Q: What does PBEsol give for the (10-10) facet of AlGa3N6Sc2 [P31m] (t_film = 9.9 Å)?
A: The γ_surf is 1.55 J/m².

Q: What does LDA give for the (100) facet of CuPSiZr [P4/nmm] (t_film = 5.3 Å) (remark: doubtful: it includes the strain energy of another functional's geometry)?
A: The γ_surf is 2.35 J/m².

Q: What does LDA give for the (11-20) facet of AsGaInSb [R3m] (t_film = 4.3 Å)?
A: The γ_surf is 0.44 J/m².

In experiments on MgO (Fm-3m), the surface energy is 1.2 J/m² (experimental).
Task: estimate the PBE result for the (110) facet of zinc-blende magnesium oxide (t_film = 6.5 Å).
Answer: γ_surf 1.31 J/m²

Task: estimate the PBEsol result for the (100) facet of tetragonal double perovskite GaO6SbSr2 (t_film = 8.3 Å).
Answer: γ_surf 1.23 J/m²

Task: estimate the r²SCAN result for the (110) facet of lanthanum hexaboride [Pm-3m] (t_film = 8.8 Å).
Answer: γ_surf 2.92 J/m²

Q: What does r²SCAN give for the (11-20) surface of HfZrTiN3 [P3m1] (9.4 Å film)?
A: The γ_surf is 2.76 J/m².

Task: estimate the PBE result for the (10-10) facet of MoN2V [P-3m1] (t_film = 7.2 Å) (remark: doubtful: it includes the strain energy of another functional's geometry).
Answer: γ_surf 2.12 J/m²